ordered Sc0.125Al0.875N (Cm), platinum interstitial defect, ordered alloy; r²SCAN (remark: the spin is unsure; a lower state may be missing); unpaired electrons (charge +4) 0.0; unpaired electrons (charge +2) 0.0; unpaired electrons (charge +1) 1; unpaired electrons (charge 0) 0.0; unpaired electrons (charge -2) 0.0